First-principles data

[HISS] tetragonal RuPtCuAl3 (I4/mmm): average DOS within approximately ±0.4 eV of the Fermi level = 0.171 states/eV per atom
[LDA] monoclinic TiV2SnS8 (P2/m): average DOS within approximately ±0.4 eV of the Fermi level = 0.608 states/eV per atom, spin polarisation in the vicinity of the Fermi level = 39.81 %, maximum atom-resolved spin moment = 0.858 Bohr magnetons
[HSE06] tetragonal ordered Ba0.5Ca1.5Zn (P4mm): average DOS within approximately ±0.4 eV of the Fermi level = 0.734 states/eV per atom
[PBEsol] orthorhombic HfNb2Rh6Zn3 (Immm): average DOS within approximately ±0.4 eV of the Fermi level = 0.608 states/eV per atom, highest Γ-point phonon frequency of the simulation cell = 229.5 cm^-1
[optB88-vdW] ZrTiTa4Mo6 (C2/m): average DOS within approximately ±0.4 eV of the Fermi level = 1.030 states/eV per atom
[r²SCAN] orthorhombic VNi3 (Fmmm): average DOS within approximately ±0.4 eV of the Fermi level = 0.765 states/eV per atom, highest Γ-point phonon frequency of the simulation cell = 298.0 cm^-1
[r²SCAN+rVV10] monoclinic Sc2Ru3Sn (C2/m): average DOS within approximately ±0.4 eV of the Fermi level = 0.736 states/eV per atom
[BEEF-vdW] monoclinic Al2In2PAs3 (C2/m): average DOS within approximately ±0.4 eV of the Fermi level = 0.443 states/eV per atom, mixing energy relative to In4PAs3 and Al4PAs3 in the C2/m structure = 29.11 meV/atom
[r²SCAN+rVV10] tetragonal TaNbCo4Al6 (I4/mmm), using the TaNbRh4Al6 cell parameters: average DOS within approximately ±0.4 eV of the Fermi level = 0.472 states/eV per atom, spin polarisation in the vicinity of the Fermi level = 7.80 %, maximum atom-resolved spin moment = 0.783 Bohr magnetons
[r²SCAN+rVV10+SOC] Nb3W2 (Fmmm): average DOS within approximately ±0.4 eV of the Fermi level = 0.853 states/eV per atom
[LDA] monoclinic Zn2Sn2AsBiSb2 (C2): average DOS within approximately ±0.4 eV of the Fermi level = 0.077 states/eV per atom, highest Γ-point phonon frequency of the simulation cell = 241.5 cm^-1, mixing energy relative to Zn2Sn2AsSb3 and Zn2Sn2AsBi3 in the C2 structure = -2.038 meV/atom
[PBEsol] AuCu3 (R-3m): average DOS within approximately ±0.4 eV of the Fermi level = 0.271 states/eV per atom
[optPBE-vdW] monoclinic Y6P3TeS2 (C2/m), +3.38% shear, axes [100] and [010]: average DOS within approximately ±0.4 eV of the Fermi level = 0.351 states/eV per atom, E_strain = 4.633 meV/atom, shear component of the stress tensor = 1.854 GPa
[LDA] BaSrCoPdN (Imma): average DOS within approximately ±0.4 eV of the Fermi level = 0.489 states/eV per atom
[WC] rhombohedral CrMo3Ru2 (R-3m): average DOS within approximately ±0.4 eV of the Fermi level = 0.777 states/eV per atom
[LDA] Ag2In2SeS3 (Pm): average DOS within approximately ±0.4 eV of the Fermi level = 0.079 states/eV per atom
[r²SCAN] tetragonal CrPt5 (P4/mmm): average DOS within approximately ±0.4 eV of the Fermi level = 1.123 states/eV per atom, spin polarisation in the vicinity of the Fermi level = 29.69 %, maximum atom-resolved spin moment = 2.953 Bohr magnetons
[HSE06+D3(BJ)] tetragonal NbF4 (I4/mmm): average DOS within approximately ±0.4 eV of the Fermi level = 0.223 states/eV per atom
[LDA] orthorhombic ordered Hf0.5Ti0.5Nb4 (Cmmm): average DOS within approximately ±0.4 eV of the Fermi level = 1.414 states/eV per atom
[PBEsol] hexagonal LaZn2 (P6/mmm): average DOS within approximately ±0.4 eV of the Fermi level = 0.814 states/eV per atom, highest Γ-point phonon frequency of the simulation cell = 175.3 cm^-1
[r²SCAN] tetragonal La3ZnN (P4/mmm): average DOS within approximately ±0.4 eV of the Fermi level = 0.815 states/eV per atom
[v2-sregTM] tetragonal Rh2PdAuNi4Ge4 (I4mm), +1.6% equibiaxial strain in (001), other strain components zero: average DOS within approximately ±0.4 eV of the Fermi level = 0.344 states/eV per atom
[LDA] tetragonal Sc3SiO (P4/mbm): average DOS within approximately ±0.4 eV of the Fermi level = 0.644 states/eV per atom
[PBEsol] tetragonal TaPt (P4/mmm): average DOS within approximately ±0.4 eV of the Fermi level = 0.574 states/eV per atom, highest Γ-point phonon frequency of the simulation cell = 202.5 cm^-1
[r²SCAN] tetragonal Co2Al3RuCu2 (I4mm): average DOS within approximately ±0.4 eV of the Fermi level = 0.527 states/eV per atom, spin polarisation in the vicinity of the Fermi level = -32.80 %, highest Γ-point phonon frequency of the simulation cell = 356.6 cm^-1, maximum atom-resolved spin moment = 1.476 Bohr magnetons
[PBEsol] cubic HfV3C4 (Pm-3m): average DOS within approximately ±0.4 eV of the Fermi level = 0.524 states/eV per atom, G_VRH = 208.1 GPa, Hill-averaged Young's modulus = 505.2 GPa, highest Γ-point phonon frequency of the simulation cell = 813.2 cm^-1, mixing energy relative to HfC and VC in the Fm-3m structure = 151.2 meV/atom, Poisson's ratio (Voigt–Reuss–Hill average) = 0.214
[HSE06] orthorhombic Fe9Zn2Cd (Cmmm): average DOS within approximately ±0.4 eV of the Fermi level = 0.413 states/eV per atom, spin polarisation in the vicinity of the Fermi level = -49.98 %, maximum atom-resolved spin moment = 3.050 Bohr magnetons
[r²SCAN] tetragonal Nb2VBi (P4/mmm): average DOS within approximately ±0.4 eV of the Fermi level = 0.659 states/eV per atom, highest Γ-point phonon frequency of the simulation cell = 263.4 cm^-1
[r²SCAN] tetragonal Sc2MnFeAu8 (I4/mmm): average DOS within approximately ±0.4 eV of the Fermi level = 0.396 states/eV per atom, spin polarisation in the vicinity of the Fermi level = -13.92 %, highest Γ-point phonon frequency of the simulation cell = 249.1 cm^-1, maximum atom-resolved spin moment = 4.347 Bohr magnetons, mixing energy relative to ScMnAu4 and ScFeAu4 in the P4/mmm structure = -3.015 meV/atom
[r²SCAN] HfMg5 (P2/m): average DOS within approximately ±0.4 eV of the Fermi level = 0.585 states/eV per atom
[r²SCAN] monoclinic Ti7MnGe4 (C2/m), under biaxial strain of +0.8% in the (001) plane: average DOS within approximately ±0.4 eV of the Fermi level = 0.701 states/eV per atom, E_strain = 2.192 meV/atom, half-trace of the in-plane stress tensor (compression negative) = 2.719 GPa
[r²SCAN+D3(BJ)-ATM] monoclinic HfZnGa2 (C2/m): average DOS within approximately ±0.4 eV of the Fermi level = 0.247 states/eV per atom